r2SCAN+U+rVV10 run on Mo2O2BrCl5 in Cm finished: crystallographic density Dx = 3.49 g/cm³, energy relative to the most stable decomposition products = 20 meV per atom
r2SCAN+rVV10 run on PdAs2S4 in P21/c, no. 14 finished: crystallographic density Dx = 3.98 g/cm³, energy relative to the most stable decomposition products = 165 meV per atom, E_coh = 3.36 eV per atom
r2SCAN+rVV10 run on Bi6O8S5 in P-1, no. 2, no spin finished: crystallographic density Dx = 7.68 g/cm³, E_coh = 3.95 eV per atom
r2SCAN run on Fe3MnBi4O12 in Cc, no. 9 finished: crystallographic density Dx = 8.36 g/cm³, energy relative to the most stable decomposition products = 26 meV per atom, E_coh = 4.54 eV per atom
r2SCAN+rVV10 run on Cu2PtP2 in P1, no. 1 finished: crystallographic density Dx = 9.13 g/cm³, energy relative to the most stable decomposition products = 81 meV per atom, E_coh = 4.69 eV per atom, density of states at the Fermi level = 0.16 per eV per atom
r2SCAN+U run on W2Nb2Cr5O18 in P-421m, no. 113 finished: crystallographic density Dx = 6.34 g/cm³, energy relative to the most stable decomposition products = 6 meV per atom
r2SCAN+rVV10 run on InCuBi2O6 in P2/m, no. 10 finished: crystallographic density Dx = 8.55 g/cm³, E_coh = 4.15 eV per atom
r2SCAN run on ordered Cd0.2Zn0.8O in P21, no. 4 finished: crystallographic density Dx = 6.00 g/cm³, energy relative to the most stable decomposition products = 19 meV per atom, E_coh = 3.66 eV per atom
r2SCAN run on Cu2O3 in Fdd2 finished: crystallographic density Dx = 5.93 g/cm³, E_coh = 3.81 eV per atom
r2SCAN run on Mo2Nb3C in P21/m, no. 11 finished: crystallographic density Dx = 8.73 g/cm³, energy relative to the most stable decomposition products = 94 meV per atom, E_coh = 6.62 eV per atom, density of states at the Fermi level = 0.47 per eV per atom
r2SCAN run on TaZn2Y2N5 in P1, no. 1 finished: crystallographic density Dx = 6.96 g/cm³, energy relative to the most stable decomposition products = 37 meV per atom, E_coh = 5.47 eV per atom
r2SCAN+rVV10 run on GaZn2SbN4 in Pc, no. 7 finished: crystallographic density Dx = 6.36 g/cm³, energy relative to the most stable decomposition products = -1 meV per atom, E_coh = 3.77 eV per atom